When the reaction [C4H7O]* + Ru(tmm)(CO)3 → [C4H7O]Ru(tmm)(CO)2* + CO (Ru(tmm)(CO)3 = tricarbonyl(trimethylenemethane)ruthenium) at a full inhibitor layer of butanal (bound by butanal → C4H7O* + ½ H2; 3.8 per nm²) on bare (0001) face of ruthenium (lateral cell area: 1.57 nm²) is calculated with r2SCAN+rVV10 (remark: not checked against measurements; from a constrained structure, not a true saddle), the transition-state level, with the zero of energy at the separated reactants is 1.73 eV and the activation energy from the adsorbed state is 2.34 eV. We ran rev-vdW-DF2//r2SCAN+rVV10 on the reaction O-H* + Ir(acac)3 → O-Ir(acac)2* + Hacac (Ir(acac)3 = tris(acetylacetonato)iridium) at a full inhibitor layer of (dimethylamino)trimethylsilane (bound by SiMe3(NMe2) + H* → SiC3H9* + C2H7N; 2.8 per nm²), less one molecule per cell, on amorphous SiO2 with 4.1 OH per nm² (1.45 nm² cell) (remark: not checked against measurements; from a constrained structure, not a true saddle; one patch of a glass that a learned potential made; the slab has a lower form; the top may be a constrained point on the way into the layer) and found that its transition-state level, with the zero of energy at the separated reactants is 1.46 eV. We ran rev-vdW-DF2//r2SCAN+rVV10 on the reaction HfCp2Me2 → Hf(C5H5)2Me* + Me* (HfCp2Me2 = bis(cyclopentadienyl)dimethylhafnium) at a full inhibitor layer of pyridine (bound by pyridine → C5H4N* + ½ H2; 4.7 per nm²), less one molecule per cell, on bare (110) face of tungsten (lateral cell area: 1.48 nm²) (remark: not checked against measurements; an unconfirmed saddle) and found that its transition-state level, with the zero of energy at the separated reactants is 1.24 eV, its activation energy from the adsorbed state is 2.28 eV and its shift of the transition-state energy by the inhibitor, inhibited less uninhibited surface, each at its best site is 3.12 eV. We ran rev-vdW-DF2//r2SCAN+rVV10 on the reaction [C11H19O2]* + Mo(CO)6 → [C11H19O2]Mo(CO)5* + CO at a full inhibitor layer of 2,2,6,6-tetramethyl-3,5-heptanedione (enol) (bound by Hthd + OH* → C11H19O2* + H2O; 1.8 per nm²) on a-Al2O3 slab with 7.2 surface OH per nm² (lateral cell area: 1.11 nm²) (remark: not checked against measurements; one patch of a glass that a learned potential made; the slab has a lower form) and found that its transition-state level, with the zero of energy at the separated reactants is 1.59 eV, its activation energy from the adsorbed state is 1.92 eV, its reaction energy before product desorption, relative to the separated reactants is 1.01 eV and its reaction energy including product desorption, relative to the separated reactants is 1.19 eV.